crystal; case; method; remark; result
SiGe (space group F-43m) doped with 3.7×10²⁰ cm⁻³ Sb occupying 1.56% of the Si sublattice; ordered alloy, neutral dopants in a periodic supercell, undoped r2SCAN lattice parameters, without SOC; HSE06 on r2SCAN geometries; this method missed its lab check; "E_F − E_V 1.223 eV; optical effective mass of the conduction electrons 0.326 m_0; ħω_p 1.24 eV"
the gas-phase ion-pair formation e⁻ + MoH(CO)5 → MoH(CO)4⁻ + CO⁺ + e⁻; -; r2SCAN-D4//ωB97X-D3(BJ); not checked against measurements; reaction threshold energy from thermochemistry at 0 K 12.32 eV